- TiGeF6 in R-3, start: r²SCAN: derived from DFT (r2SCAN) energy gap E_g of the r²SCAN calculation used as input to G₀W₀ 4.04 eV